* La4GaPS2 [No. 10]: r2SCAN (remark: doubtful) λe-ph 0.218, electronic MFP λe (T = 300 K) 8.458 nm